{"compound": "the reaction CH3C(CH)NC* → CH3CCH* + CN* on Ni/Si-terminated NiSi(111)", "method": "optB88-vdW//rev-vdW-DF2", "remark": "not checked against measurements; the surface itself rearranges", "reaction energy (each species adsorbed separately) [eV]": -0.55}
{"compound": "OH-terminated amorphous Al2O3 (7.2 OH nm⁻²)", "system": "C atom (bonded to O and 2 C; one of 2 alike) of intact adsorbed acetylacetone (enol), 0.90 nm⁻² coverage", "method": "r2SCAN ΔSCF on r2SCAN+rVV10 geometries", "remark": "not checked against measurements; one small patch, and a learned potential made the glass; the surface is metastable, as it has a lower form", "initial-state part of the C 1s shift (relative to C bonded to O and 2 C in gaseous Hacac, C-O 1.25 Å, C-C 1.43 to 1.50 Å) [eV]": 1.30}
{"compound": "m-HfO2(-111) surface without adsorbates", "system": "band of the Hf-O stretch of O bonded to Hf and Mo (mixed with the Mo-Cl stretch of Cl bonded to Mo; one mode per cell) at the reacting site after the step MoCl5 → MoCl4* + Cl*, cell covering 1.3 square nanometres", "method": "DFT-PBEsol", "remark": "such values missed their lab check in r2SCAN+rVV10; the product may have lower forms", "harmonic wavenumber [cm-1]": 400}
{"compound": "ordered Hf0.5Zr0.5O2", "space_group": "No. 7", "system": "W at the Hf position complexed with Al at the Zr position, polar orthorhombic phase, Hf and Zr in alternate (001) planes, charge -2, spin 3/2, about C1 symmetry, nucleus: O with 1 Al at 1.87 Å, 1 W at 2.09 Å and 1 Zr at 2.15 Å, 2.09 Å from the atom with the most spin", "method": "DFT-HSE06", "net p spin on the atom (in its PAW sphere) [electrons]": 0.039}